DFT results

Ba2H6NiO6 in P2_1/c
functional: r2SCAN+U
O–H nearest-neighbor distance: 0.97 angstrom
Ni–O nearest-neighbor distance: 2.05 angstrom
Ba–O nearest-neighbor distance: 2.68 angstrom

F6VZn in C2/m
functional: r2SCAN+U
V–F nearest-neighbor distance: 1.84 angstrom
Zn–F nearest-neighbor distance: 1.99 angstrom

Mg3Pd2AuIn3 in P-62m
functional: r²SCAN
Mg–Au nearest-neighbor distance: 2.72 angstrom
Mg–Pd nearest-neighbor distance: 2.78 angstrom
Pd–In nearest-neighbor distance: 2.90 angstrom

ScHfPdPt in F-43m
functional: r²SCAN
Hf–Pd nearest-neighbor distance: 2.86 angstrom
Sc–Pd nearest-neighbor distance: 2.86 angstrom
Sc–Pt nearest-neighbor distance: 2.86 angstrom